{"compound": "SnP4O12", "space_group": "C2/c, No. 15", "method": "DFT (r2SCAN)", "average QTAIM charge of Sn [e]": 2.78, "average QTAIM charge of P [e]": 3.87, "average QTAIM charge of O [e]": -1.52}
{"compound": "SrPdSn2", "space_group": "R-3m", "method": "DFT (r2SCAN)", "⟨V_Bader⟩(Sr) [Å³]": 21.1, "⟨V_Bader⟩(Pd) [Å³]": 24.4, "⟨V_Bader⟩(Sn) [Å³]": 30.5}
{"compound": "Y2PtIn3", "space_group": "Pmm2, No. 25", "method": "DFT (r2SCAN)", "⟨V_Bader⟩(Y) [Å³]": 16.9, "⟨V_Bader⟩(Pt) [Å³]": 28.3, "⟨V_Bader⟩(In) [Å³]": 27.2}
{"compound": "ordered PbSe0.25S0.75", "space_group": "Cmmm, No. 65", "method": "r²SCAN+rVV10", "mean energy of the filled sulfur 3p states measured from the valence band edge [eV]": -2.75}
{"compound": "C13H18O3", "space_group": "P21, No. 4", "method": "r²SCAN+rVV10", "nearest-neighbour H–O distance [Å]": 0.98, "nearest-neighbour C–H distance [Å]": 1.08, "C–C nearest-neighbor distance [Å]": 1.39, "nearest-neighbour C–O distance [Å]": 1.41}
{"compound": "(C12H14N2)Br2", "space_group": "P-1, No. 2", "method": "r²SCAN+rVV10", "hole effective mass along [1−10] [m0]": 2.1}
{"compound": "CaAu4Ge2", "space_group": "C2/m, No. 12", "method": "DFT (r2SCAN)", "incompressibility [GPa]": 86}
{"compound": "CuGaGeTe4", "space_group": "I-4, No. 82", "method": "r²SCAN+rVV10", "ab-plane effective electron mass [m0]": 0.51, "effective mass of electrons along the crystallographic c axis [m0]": 0.37}